First-principles data

Crystal & Space group & System & Functional & ¹¹B isotropic HFCC [MHz] & Axial part b of the boron-11 hyperfine tensor (where A∥ = a + 2b) [MHz] & Nuclear quadrupole coupling constant of ¹¹B [MHz] & Site spin magnetisation (Voronoi-cell integration) [electrons] \\
\hline
boron nitride & F$\bar{4}$3m, no. 216 & nearest-neighbor C$_{\mathrm{B}}$–Vac$_{\mathrm{N}}$ pair, charge +1, spin 1/2, about C3v symmetry, nucleus: B with 4 N at 1.55 to 1.59 Å, 2.54 Å from the atom with the most spin, mean of 6 alike & DD-PBE0 on HSE06 geometries & 1.50 & 1.07 & 0.45 & 0.002 \\